Computed values

Formula & Space group & System & Method & Remark & Result \\
\hline
4H polytype of SiC containing 10^18.8 Al dopant atoms/cm³ after growth at 1725 °C in a 10^−1 bar hydrogen ambient with anion share 0.9 & - & - & VASP (PBEsol) & hydrogen from H2 or its compound with the anion, whichever gives it the lower chemical potential & log10 hole carrier concentration (cm-3) 18.08; log₁₀(compensating charge density/cm⁻³) 13.56; chemical-potential supersaturation -0.989 eV \\
800 °C-grown Ge with 10^19.7/cm³ Ga doping & - & - & HSE with exchange set by host (25% Si, 33% Ge) & an upper limit & log₁₀(compensating charge density/cm⁻³) 12 \\
(110) Ba₂Pd₂Zn surface & C2/c & - & r2SCAN & - & vacuum work function 2.1 eV \\
HgInAsSe & R3m & - & PBE & - & E_f -0.3 eV/atom \\
ScBe₃AlC₃ & P2₁/m & - & HSE06 & - & calculated energy gap 0.7 eV \\
ferrierite-type SiO₂ at 270 K and 1 bar & - & krypton as the only adsorbate & VASP (PBE-D3) & - & diffusion barrier 3.39 RT; log10 K_H (K_H in mmol/g/bar) 1.69 \\
surface with Cl–Si(NH)–O–Si–CN dimers at an applied strain of +2% & - & - & r2SCAN ΔSCF with a full core hole & - & N 1s BE shift -0.84 eV; Si 2p core-level shift of the right atom 1.50 eV \\
TlSc₂AsS₂ & P3̄m1 & - & r2SCAN & - & V/N 22 Å³/atom \\